1. TiS3 (P21/m), (201) surface: r2SCAN+D4 surface energy γ 0.30 J/m2
2. Hf5TaC6 (C2/m), (10-1) surface: r²SCAN surface energy γ 1.79 J/m2
3. cyclododecasulfur (elemental sulfur), (011) face: r2SCAN+rVV10 surface energy γ 0.12 J/m2
4. AlTe (R3m), (0001) surface: r2SCAN+D4 surface energy γ 0.09 J/m2
5. FeTiSb(110) surface (F-43m): r2SCAN+rVV10 surface energy γ 1.75 J/m2
6. Pt2CsP2(001) surface (C2/m): r²SCAN surface energy γ 0.33 J/m2
7. MnFe4Si3 (Amm2), (010) surface: r²SCAN surface energy γ 2.07 J/m2
8. Pd4Sr2P3(112) surface (I-4m2): r²SCAN surface energy γ 1.01 J/m2
9. Mg2CdTeSe2 (Cmc21), (310) surface: r2SCAN+rVV10 surface energy γ 0.47 J/m2
10. Ta3Bi7O18(110) surface (C2/m): r²SCAN surface energy γ 0.81 J/m2
11. GaLa2N3(11-1) surface (C2/c): r²SCAN surface energy γ 1.20 J/m2
12. inverse spinel Mg2SnO4 (Imma), (110) surface: r2SCAN+rVV10 (remark: may be polar) surface energy γ 2.08 J/m2
13. Hf2N (dihafnium nitride) (P42/mnm), (110) face: r²SCAN surface energy γ 2.39 J/m2
14. PdMgY(11-20) surface (P-62m): r²SCAN surface energy γ 1.08 J/m2
15. TiYSbO6(2-1-12) surface (P312): r²SCAN surface energy γ 1.15 J/m2
16. Au2Sr2Ba(10-11) surface (R-3): r²SCAN surface energy γ 0.44 J/m2
17. HfTe4Cl6 (P-1), (110) surface: r2SCAN+rVV10 surface energy γ 0.14 J/m2
18. Tl2Li2GeTe4(120) surface (Fmm2): r²SCAN surface energy γ 0.20 J/m2
19. SnAs4O12(010) surface (Pbcn): r²SCAN (remark: perhaps lowered by a distortion) surface energy γ 0.69 J/m2
20. Be4IrV(111) surface (F-43m): r²SCAN surface energy γ 2.63 J/m2
21. inverse perovskite InTi3N(211) surface: r²SCAN surface energy γ 2.03 J/m2
22. Zr3ScN4(100) surface (Pm-3m): r²SCAN surface energy γ 1.54 J/m2
23. CuFeO3 (R-3), (01-12) surface: r2SCAN+U surface energy γ 1.34 J/m2
24. C5N4(10-11) surface (R3c): r²SCAN surface energy γ 0.11 J/m2
25. Cu2La4O(112) surface (I4/mmm): r²SCAN surface energy γ 0.87 J/m2
26. Cd5Na7(20-1) surface (C2/m): r2SCAN+rVV10 surface energy γ 0.41 J/m2
27. GaCdSbS(01-15) surface (R3m): r²SCAN (remark: may be polar) surface energy γ 0.65 J/m2
28. Al7Cr(110) surface (Cmmm): r²SCAN surface energy γ 1.02 J/m2
29. Ga2Sr3O6(11-20) surface (R-3m): r²SCAN surface energy γ 1.05 J/m2
30. P2S3 (diphosphorus trisulfide) (Pnma), (101) face: r2SCAN+rVV10 surface energy γ 0.20 J/m2
31. PtNi7Si8(011) surface (P-1), spin polarization neglected: r²SCAN surface energy γ 1.81 J/m2
32. Rh7Sr2P6(210) surface (P-421m): r²SCAN surface energy γ 1.22 J/m2